Relaxed structures from a DFT study of interstitial Fe at the 90° Shockley partial in Ge (Fd-3m)

They can include metastable forms and reference structures, such as a clean host or a free molecule. Learned potentials proposed many of the starting structures, and made any amorphous part.

The defect in the dipole's cell (FeGe576, charge -2, net moment 1.8 μB), relaxed in r2SCAN:
577
Lattice="19.6782 -19.7375 0.0104 21.9969 19.7375 -0.0297 0 0 16.0607" pbc="T T T"
Ge 20.508 -16.858 0.018
Ge 22.788 -16.022 0.014
Ge 15.738 -13.566 0.018
Ge 22.693 -13.566 0.01
Ge 18.054 -12.737 0.018
Ge 24.969 -12.703 0.005
Ge 11.01 -10.311 0.019
Ge 18.023 -10.269 0.012
Ge 24.936 -10.265 0.002
Ge 20.344 -9.449 0.01
Ge 20.374 -6.987 0.01
Ge 15.727 -6.159 0.004
Ge 22.698 -6.161 0.005
Ge 29.534 -6.247 -0.002
Ge 8.613 -6.148 0.006
Ge 29.576 -3.83 0.012
Ge 15.83 -3.689 0.004
Ge 22.807 -3.7 0.007
Ge 3.829 -2.879 0.016
Ge 18.202 -2.877 0.004
Ge 25.138 -2.873 -0.003
Ge 18.519 -0.425 0.008
Ge 38.289 -0.428 -0.017
Ge 1.138 0.414 0.037
Ge 20.853 0.418 -0.006
Ge 35.52 2.833 0.002
Ge 21.157 2.87 0.001
Ge 14.358 3.02 0.012
Ge 23.507 3.697 0.005
Ge 37.827 3.705 -0.001
Ge 16.66 3.767 -0.001
Ge 30.669 6.031 0.02
Ge 16.722 6.204 -0.002
Ge 23.615 6.159 -0.002
Ge 33.005 6.919 -0.003
Ge 19.027 7.01 -0.006
Ge 25.959 6.965 0.005
Ge 25.986 9.436 -0.005
Ge 19.046 9.458 -0.007
Ge 14.458 10.252 -0.001
Ge 21.351 10.284 -0.012
Ge 28.32 10.251 0.008
Ge 14.433 12.684 0.01
Ge 21.313 12.741 -0.015
Ge 28.291 12.731 -0.01
Ge 16.713 13.53 -0.021
Ge 23.619 13.564 -0.016
Ge 23.522 16.025 -0.017
Ge 3.501 -0.415 0.082
Ge 7.951 0.45 0.067
Ge 30.659 3.511 0.054
Ge 31.7 -0.626 0.179
Ge 13.921 0.642 0.272
Ge 11.602 0.65 1.301
Ge 11.043 3.003 1.837
Ge 12.194 -6.086 1.945
Ge 33.02 -3.95 1.942
Ge 12.233 -3.581 1.87
Ge 34.737 -0.496 1.875
Ge 8.716 7.067 1.935
Ge 17.049 -16.852 2.027
Ge 19.343 -16.015 2.026
Ge 19.237 -13.557 2.022
Ge 26.125 -13.527 1.998
Ge 14.509 -12.797 2.026
Ge 21.539 -12.732 2.017
Ge 14.504 -10.302 2.013
Ge 21.503 -10.275 2.014
Ge 28.372 -10.249 1.978
Ge 16.841 -9.463 2.022
Ge 30.686 -9.498 1.999
Ge 9.84 -9.445 2.025
Ge 23.804 -9.44 2.012
Ge 30.643 -7.08 2.004
Ge 16.873 -6.983 2.022
Ge 23.83 -6.989 2.013
Ge 9.843 -6.936 2.009
Ge 19.217 -6.168 2.019
Ge 26.137 -6.171 2.002
Ge 5.034 -3.691 2.028
Ge 19.325 -3.701 2.022
Ge 26.235 -3.72 2.001
Ge 21.673 -2.874 2.011
Ge 28.546 -2.92 2.023
Ge 35.25 -2.913 1.976
Ge 7.355 -2.829 2.039
Ge 14.674 -2.815 1.989
Ge 28.88 -0.472 2.042
Ge 21.957 -0.419 1.999
Ge 17.488 0.425 2.037
Ge 24.327 0.4 1.952
Ge 39.367 0.42 1.996
Ge 4.269 2.885 2.014
Ge 17.721 2.882 2.01
Ge 24.666 2.851 1.998
Ge 34.184 3.513 2.015
Ge 27.068 3.625 1.999
Ge 20.043 3.707 2.009
Ge 6.513 3.768 1.979
Ge 13.272 3.9 1.992
Ge 34.17 6.037 2.003
Ge 27.137 6.109 1.999
Ge 20.149 6.164 2.001
Ge 13.3 6.306 2.003
Ge 29.503 6.894 2.033
Ge 15.609 7.04 2.004
Ge 22.469 6.993 2.002
Ge 29.513 9.405 2.008
Ge 15.61 9.469 2.009
Ge 22.501 9.456 1.998
Ge 17.902 10.288 1.999
Ge 24.824 10.277 1.998
Ge 17.861 12.733 1.995
Ge 24.796 12.744 1.994
Ge 20.15 13.563 1.991
Ge 27.117 13.576 1.997
Ge 20.045 16.014 1.984
Ge 22.327 16.849 1.988
Ge 22.018 19.312 2.001
Ge 32.95 -6.348 2.07
Fe 32.735 -1.668 2.09
Ge 15.177 -0.385 2.08
Ge 4.676 0.435 2.087
Ge 31.763 2.626 2.116
Ge 7.089 -0.356 2.193
Ge 31.227 0.186 2.608
Ge 11.746 -0.359 3.603
Ge 11.128 -2.766 3.907
Ge 35.866 0.37 3.898
Ge 9.89 3.856 3.859
Ge 9.875 6.279 3.918
Ge 20.518 -16.849 4.033
Ge 22.797 -16.008 4.031
Ge 15.739 -13.576 4.028
Ge 22.696 -13.555 4.024
Ge 18.055 -12.744 4.028
Ge 24.983 -12.72 4.016
Ge 11.007 -10.314 4.027
Ge 18.024 -10.279 4.024
Ge 24.947 -10.274 4.015
Ge 20.344 -9.457 4.022
Ge 13.334 -9.434 4.012
Ge 27.24 -9.446 3.995
Ge 20.373 -6.996 4.021
Ge 27.246 -7.013 4.008
Ge 13.349 -6.929 3.985
Ge 29.554 -6.25 4.016
Ge 22.691 -6.165 4.018
Ge 8.681 -6.062 4.026
Ge 15.709 -6.132 4.028
Ge 29.605 -3.834 4.012
Ge 36.304 -3.754 4.018
Ge 22.798 -3.709 4.015
Ge 15.785 -3.65 4.034
Ge 8.671 -3.54 4.016
Ge 3.8 -2.887 4.025
Ge 18.178 -2.865 4.031
Ge 25.119 -2.889 4.007
Ge 3.479 -0.422 4.033
Ge 25.331 -0.432 3.999
Ge 38.239 -0.428 3.985
Ge 1.151 0.425 4.013
Ge 20.857 0.416 4.037
Ge 27.642 0.362 3.972
Ge 28.176 2.786 4.047
Ge 35.517 2.83 4
Ge 14.298 2.91 3.975
Ge 21.166 2.869 4.012
Ge 7.626 3.015 4.012
Ge 16.609 3.715 4.012
Ge 23.516 3.695 4.003
Ge 37.827 3.696 4.001
Ge 16.702 6.169 4.009
Ge 23.625 6.162 4.003
Ge 33.001 6.914 4.014
Ge 19.011 6.988 4.006
Ge 25.971 6.972 3.999
Ge 12.163 7.074 4.009
Ge 19.038 9.44 4
Ge 12.153 9.492 4.016
Ge 26.004 9.451 3.998
Ge 14.464 10.253 4.025
Ge 21.341 10.273 4.004
Ge 28.344 10.282 4.005
Ge 21.305 12.731 3.999
Ge 28.339 12.78 3.997
Ge 16.719 13.542 4.01
Ge 23.609 13.554 3.999
Ge 23.503 16.012 3.993
Ge 18.887 16.85 3.991
Ge 31.77 -2.751 4.126
Ge 18.49 -0.411 4.086
Ge 14.036 0.449 4.059
Ge 30.637 3.518 4.128
Ge 30.656 6.036 4.068
Ge 14.45 12.679 4.067
Ge 8.058 0.627 4.296
Ge 31.078 -0.544 5.014
Ge 10.366 0.641 5.337
Ge 28.779 -0.607 5.889
Ge 10.927 2.982 5.865
Ge 17.032 -16.861 6.043
Ge 19.332 -16.025 6.042
Ge 19.23 -13.565 6.039
Ge 26.127 -13.507 6.037
Ge 14.56 -12.735 6.035
Ge 21.533 -12.74 6.035
Ge 14.53 -10.261 6.018
Ge 21.494 -10.284 6.032
Ge 28.388 -10.25 5.996
Ge 9.838 -9.45 6.035
Ge 23.796 -9.455 6.022
Ge 16.861 -9.444 6.03
Ge 30.686 -9.448 6.028
Ge 16.888 -6.975 6.025
Ge 23.811 -7.009 6.026
Ge 30.681 -7.026 6.034
Ge 9.842 -6.944 6.03
Ge 19.228 -6.165 6.027
Ge 26.114 -6.201 6.017
Ge 12.19 -6.093 6.009
Ge 26.175 -3.769 6.022
Ge 32.927 -3.777 6.027
Ge 5.018 -3.713 6.019
Ge 19.337 -3.705 6.026
Ge 12.218 -3.59 5.98
Ge 28.471 -3.012 6.005
Ge 21.681 -2.874 6.025
Ge 35.166 -2.906 6.016
Ge 7.319 -2.826 6.013
Ge 21.963 -0.421 6.038
Ge 34.902 -0.438 5.97
Ge 24.29 0.422 6.021
Ge 39.395 0.416 5.98
Ge 4.277 2.9 6.027
Ge 17.706 2.873 6.022
Ge 24.633 2.872 6.022
Ge 13.237 3.744 5.993
Ge 20.038 3.698 6.016
Ge 27.008 3.679 6.019
Ge 34.333 3.68 6.035
Ge 6.525 3.795 6.039
Ge 27.113 6.148 6.02
Ge 13.271 6.189 5.999
Ge 20.146 6.16 6.013
Ge 34.24 6.15 6.02
Ge 29.472 6.944 6.037
Ge 15.577 6.993 6.017
Ge 22.471 6.982 6.012
Ge 8.735 7.054 5.952
Ge 15.596 9.433 6.026
Ge 22.501 9.445 6.008
Ge 29.501 9.436 6.019
Ge 17.897 10.254 6.009
Ge 24.824 10.262 6.008
Ge 17.867 12.697 6.003
Ge 24.791 12.729 6.002
Ge 20.149 13.558 6.006
Ge 27.109 13.558 6.002
Ge 20.054 16.015 5.997
Ge 22.339 16.851 6.003
Ge 22.068 19.322 6.002
Ge 32.965 -6.211 6.051
Ge 14.628 -2.816 6.067
Ge 6.81 -0.387 6.121
Ge 4.509 0.432 6.064
Ge 17.315 0.429 6.096
Ge 14.891 -0.348 6.199
Ge 32.009 2.825 6.157
Ge 32.649 0.439 6.526
Ge 10.227 -0.39 7.613
Ge 10.85 -2.802 7.913
Ge 27.817 0.371 7.932
Ge 9.892 3.844 7.905
Ge 20.518 -16.853 8.049
Ge 22.796 -16.015 8.044
Ge 15.739 -13.567 8.049
Ge 22.702 -13.557 8.041
Ge 18.056 -12.737 8.049
Ge 24.979 -12.689 8.036
Ge 11.007 -10.3 8.048
Ge 18.022 -10.269 8.043
Ge 24.951 -10.246 8.032
Ge 13.343 -9.455 8.028
Ge 20.343 -9.449 8.04
Ge 27.252 -9.425 8.005
Ge 13.373 -6.967 8.002
Ge 20.37 -6.987 8.04
Ge 27.271 -6.985 8.021
Ge 15.726 -6.157 8.035
Ge 22.693 -6.162 8.035
Ge 29.578 -6.176 8.037
Ge 8.612 -6.146 8.035
Ge 36.326 -3.788 7.992
Ge 8.527 -3.669 8.022
Ge 15.829 -3.688 8.035
Ge 22.795 -3.701 8.038
Ge 29.615 -3.728 8.043
Ge 3.832 -2.881 8.044
Ge 18.2 -2.877 8.035
Ge 25.122 -2.876 8.028
Ge 18.516 -0.425 8.043
Ge 25.438 -0.423 7.996
Ge 38.348 -0.431 8.003
Ge 20.847 0.419 8.03
Ge 36.036 0.372 7.956
Ge 28.188 2.825 8.003
Ge 35.531 2.816 8.043
Ge 7.676 2.918 8.022
Ge 21.152 2.871 8.031
Ge 14.36 3.017 8.041
Ge 23.5 3.7 8.032
Ge 37.833 3.704 8.034
Ge 16.663 3.764 8.028
Ge 30.644 6.091 8.043
Ge 16.725 6.2 8.024
Ge 23.612 6.162 8.027
Ge 9.868 6.266 7.959
Ge 32.998 6.933 8.024
Ge 12.167 7.042 7.999
Ge 19.03 7.007 8.023
Ge 25.955 6.97 8.031
Ge 25.984 9.44 8.024
Ge 12.16 9.464 8.004
Ge 19.049 9.456 8.02
Ge 14.457 10.272 8.025
Ge 21.354 10.28 8.017
Ge 28.318 10.255 8.03
Ge 14.428 12.709 8.044
Ge 21.317 12.737 8.013
Ge 28.29 12.734 8.016
Ge 16.721 13.516 8.001
Ge 23.623 13.561 8.013
Ge 23.525 16.021 8.009
Ge 18.899 16.839 8.006
Ge 31.931 -2.957 8.112
Ge 3.517 -0.415 8.114
Ge 1.162 0.419 8.071
Ge 7.951 0.45 8.097
Ge 30.611 3.595 8.073
Ge 13.923 0.64 8.302
Ge 32.511 -0.631 8.742
Ge 11.604 0.649 9.33
Ge 34.805 -0.627 9.804
Ge 12.233 -3.578 9.901
Ge 11.044 3.002 9.865
Ge 26.128 -13.526 10.028
Ge 21.541 -12.73 10.047
Ge 14.502 -10.3 10.043
Ge 21.504 -10.273 10.043
Ge 28.378 -10.246 10.007
Ge 30.691 -9.491 10.021
Ge 23.806 -9.437 10.042
Ge 30.681 -7.073 10.024
Ge 23.831 -6.986 10.041
Ge 9.842 -6.929 10.04
Ge 26.139 -6.166 10.029
Ge 12.194 -6.082 9.976
Ge 26.228 -3.713 10.033
Ge 35.228 -3.021 10.023
Ge 21.667 -2.873 10.046
Ge 14.674 -2.814 10.022
Ge 21.944 -0.417 10.043
Ge 28.76 -0.448 10.005
Ge 24.305 0.411 10.012
Ge 39.395 0.422 10.022
Ge 4.271 2.886 10.045
Ge 17.722 2.882 10.042
Ge 24.651 2.862 10.033
Ge 34.173 3.524 10.035
Ge 27.046 3.65 10.04
Ge 20.044 3.707 10.043
Ge 6.515 3.769 10.009
Ge 13.274 3.898 10.021
Ge 34.161 6.048 10.027
Ge 27.127 6.129 10.035
Ge 20.149 6.165 10.033
Ge 13.301 6.303 10.03
Ge 15.611 7.038 10.028
Ge 22.471 6.993 10.035
Ge 8.719 7.07 9.963
Ge 29.505 9.429 10.04
Ge 15.612 9.465 10.027
Ge 22.502 9.455 10.03
Ge 17.906 10.283 10.027
Ge 24.825 10.276 10.031
Ge 17.866 12.726 10.023
Ge 24.796 12.743 10.026
Ge 20.155 13.556 10.021
Ge 27.118 13.573 10.029
Ge 20.058 16.006 10.011
Ge 22.336 16.846 10.015
Ge 22.037 19.31 10.029
Ge 17.059 -16.854 10.056
Ge 19.35 -16.014 10.056
Ge 19.24 -13.557 10.051
Ge 14.505 -12.797 10.054
Ge 16.839 -9.463 10.053
Ge 9.838 -9.437 10.056
Ge 16.871 -6.983 10.053
Ge 32.971 -6.284 10.096
Ge 19.215 -6.169 10.05
Ge 32.962 -3.866 10.106
Ge 5.035 -3.694 10.058
Ge 19.321 -3.701 10.054
Ge 28.54 -2.912 10.062
Ge 7.355 -2.83 10.069
Ge 15.178 -0.384 10.114
Ge 4.679 0.435 10.122
Ge 17.49 0.426 10.073
Ge 31.701 2.768 10.134
Ge 29.487 6.93 10.067
Ge 7.091 -0.357 10.226
Ge 31.053 0.367 10.377
Ge 11.744 -0.358 11.634
Ge 11.127 -2.765 11.938
Ge 35.816 0.353 11.878
Ge 9.89 3.853 11.888
Ge 9.874 6.276 11.945
Ge 24.979 -12.727 12.046
Ge 24.939 -10.283 12.044
Ge 27.231 -9.462 12.022
Ge 13.334 -9.431 12.043
Ge 20.373 -6.997 12.05
Ge 27.231 -7.035 12.034
Ge 13.35 -6.927 12.016
Ge 29.541 -6.3 12.027
Ge 22.691 -6.164 12.047
Ge 29.572 -3.894 12.042
Ge 22.798 -3.706 12.046
Ge 8.67 -3.54 12.049
Ge 25.119 -2.882 12.04
Ge 25.361 -0.426 12.039
Ge 38.214 -0.433 11.972
Ge 27.689 0.36 12.031
Ge 35.498 2.823 12.013
Ge 14.297 2.911 12.006
Ge 21.166 2.871 12.049
Ge 7.626 3.013 12.042
Ge 16.608 3.717 12.043
Ge 23.516 3.696 12.046
Ge 37.818 3.683 12.022
Ge 16.701 6.171 12.037
Ge 23.624 6.163 12.04
Ge 32.999 6.925 12.043
Ge 19.011 6.989 12.039
Ge 25.97 6.975 12.043
Ge 12.162 7.069 12.035
Ge 19.037 9.441 12.033
Ge 12.154 9.486 12.037
Ge 26.003 9.454 12.036
Ge 14.47 10.236 12.045
Ge 21.341 10.273 12.037
Ge 28.342 10.285 12.047
Ge 21.305 12.73 12.032
Ge 28.338 12.782 12.033
Ge 16.72 13.522 12.042
Ge 23.609 13.553 12.032
Ge 23.506 16.011 12.024
Ge 18.911 16.848 12.018
Ge 20.518 -16.852 12.065
Ge 22.796 -16.011 12.062
Ge 15.732 -13.585 12.055
Ge 22.693 -13.56 12.055
Ge 18.051 -12.75 12.056
Ge 11.007 -10.306 12.056
Ge 18.022 -10.283 12.054
Ge 20.342 -9.459 12.051
Ge 8.68 -6.062 12.06
Ge 15.71 -6.13 12.06
Ge 36.344 -3.774 12.052
Ge 15.786 -3.648 12.066
Ge 31.808 -2.997 12.107
Ge 3.803 -2.888 12.056
Ge 18.179 -2.863 12.065
Ge 3.476 -0.424 12.068
Ge 18.493 -0.409 12.125
Ge 1.147 0.422 12.052
Ge 20.862 0.417 12.084
Ge 14.034 0.45 12.09
Ge 28.165 2.802 12.075
Ge 30.643 6.084 12.101
Ge 14.453 12.653 12.066
Ge 30.601 3.588 12.168
Ge 8.057 0.625 12.329
Ge 31.258 -0.643 12.618
Ge 10.365 0.641 13.37
Ge 28.994 -0.647 13.836
Ge 10.926 2.982 13.896
Ge 14.529 -10.265 14.047
Ge 28.382 -10.262 14.023
Ge 26.116 -6.198 14.042
Ge 12.19 -6.094 14.04
Ge 32.965 -3.869 14.041
Ge 26.186 -3.758 14.046
Ge 12.218 -3.591 14.011
Ge 28.496 -3.027 14.037
Ge 35.174 -2.924 14.029
Ge 7.318 -2.826 14.045
Ge 34.929 -0.462 13.979
Ge 39.339 0.407 14.005
Ge 13.236 3.746 14.023
Ge 34.235 6.143 14.045
Ge 13.269 6.191 14.029
Ge 20.144 6.162 14.047
Ge 8.732 7.044 13.98
Ge 15.577 6.99 14.048
Ge 22.47 6.984 14.047
Ge 22.499 9.447 14.042
Ge 17.895 10.255 14.044
Ge 24.823 10.264 14.044
Ge 17.864 12.7 14.042
Ge 24.79 12.731 14.036
Ge 20.147 13.561 14.039
Ge 27.108 13.558 14.038
Ge 20.063 16.018 14.031
Ge 22.344 16.854 14.034
Ge 22.033 19.319 14.028
Ge 17.02 -16.865 14.069
Ge 19.323 -16.031 14.07
Ge 19.225 -13.569 14.068
Ge 26.123 -13.513 14.067
Ge 14.557 -12.742 14.062
Ge 21.529 -12.743 14.064
Ge 21.492 -10.285 14.061
Ge 9.839 -9.453 14.07
Ge 23.794 -9.457 14.051
Ge 30.683 -9.468 14.051
Ge 16.86 -9.446 14.059
Ge 30.67 -7.05 14.055
Ge 16.89 -6.976 14.055
Ge 23.813 -7.007 14.053
Ge 9.843 -6.946 14.062
Ge 32.973 -6.281 14.067
Ge 19.231 -6.165 14.058
Ge 5.017 -3.713 14.053
Ge 19.342 -3.704 14.057
Ge 21.688 -2.872 14.059
Ge 14.628 -2.816 14.099
Ge 21.994 -0.421 14.076
Ge 4.505 0.429 14.098
Ge 17.312 0.431 14.129
Ge 24.336 0.412 14.075
Ge 31.999 2.798 14.119
Ge 4.274 2.896 14.058
Ge 17.704 2.876 14.055
Ge 24.646 2.866 14.061
Ge 20.037 3.7 14.051
Ge 27.024 3.669 14.071
Ge 34.317 3.671 14.05
Ge 6.523 3.79 14.07
Ge 27.12 6.14 14.059
Ge 29.478 6.938 14.095
Ge 15.597 9.429 14.054
Ge 29.503 9.432 14.062
Ge 6.808 -0.388 14.155
Ge 14.888 -0.346 14.231
Ge 32.666 0.406 14.257
Ge 10.228 -0.39 15.645
Ge 10.849 -2.803 15.944
Ge 27.999 0.313 15.945
Ge 9.891 3.843 15.937
Ge 27.233 -9.455 16.032
Ge 13.375 -6.97 16.032
Ge 27.235 -7.025 16.049
Ge 36.32 -3.768 16.02
Ge 31.855 -3.045 16.015
Ge 25.546 -0.434 16.028
Ge 35.958 0.387 16.01
Ge 28.233 2.785 16.033
Ge 9.866 6.265 15.991
Ge 12.164 7.041 16.032
Ge 12.155 9.463 16.037
Ge 18.897 16.847 16.032
Ge 13.344 -9.46 16.058
Ge 8.527 -3.67 16.054
Ge 7.675 2.917 16.052
